Calculated properties

| Formula | Symmetry | Case | Theory | Remark | Result |
|---|---|---|---|---|---|
| NaLiTi4O8 | F-43m | - | RPBE | - | density of states within about 0.4 eV of the Fermi level 0.346 states/eV per atom; spin polarisation near the Fermi level 15.15 %; largest spin moment on one atom 0.185 μB |
| ordered PbS0.5Se0.5 | P3m1, No. 156 | - | PBE | without LO-TO splitting | highest zone-center phonon 148 cm⁻¹ |
| hcp Pt | P63/mmc, No. 194 | biaxial ε∥ = +4.5%, (0001) plane | MACE-MPA-0 (machine-learned potential) | - | energy relative to the unstrained cell 51.51 meV/atom; mean in-plane stress, positive in tension 9.818 GPa |
| CuO | P42/mmc, No. 131 | under biaxial strain of +1.5% in the (001) plane, other dimensions fixed | PBEsol | - | density of states within about 0.2 eV of the Fermi level 0.560 states/eV per atom; mean Fermi velocity 2.960 10⁵ m/s |
| AlSrLi3Te4 | P-43m, No. 215 | - | LDA | - | volume 30.0 Å³ per atom |
| SnCdS2 | R3m, No. 160 | uniaxial ε_[1-100] = +1.5%, ε⊥ = 0 | PBE0@PBE | - | calculated smallest direct gap 1.250 eV |
| Pb2ZrTiO6 | Pmm2 | -2.25% biaxial strain in the (001) plane | SevenNet-0 (machine-learned potential) | - | volume 14.7 Å³ per atom |
| ZrTaS4 | P2/m, No. 10 | - | PET-OMat-S (machine-learned potential) | doubtful: it includes the strain energy of another functional's geometry | formation energy -1.27 eV per atom |